With DD-r²SCANH with spin-orbit coupling, we obtain for hemimorphite (Zn4Si2O7(OH)2·H2O) a theoretical band gap of 7.53 eV.